## LiVO2 (No. 194), no spin
r²SCAN results
volume: 8.1 Å³ per atom

## In3GaS4 (P21/m)
r²SCAN results
volume: 24.2 Å³ per atom

## RhAuSnBi3 (No. 8)
r²SCAN results
volume: 25.5 Å³ per atom

## TiCoB (No. 62)
PBE results
volume: 10.4 Å³ per atom

## Cr2VMoO8 (No. 71)
r2SCAN+U results
volume: 10.2 Å³ per atom

## SrAc2SeF6 (P-3m1)
r2SCANh results
volume: 17.9 Å³ per atom

## GdYI5Br (No. 1)
r2SCAN+rVV10 results
volume: 41.5 Å³ per atom

## Cs2SrF4 (No. 64)
PBEsol results
volume: 23.4 Å³ per atom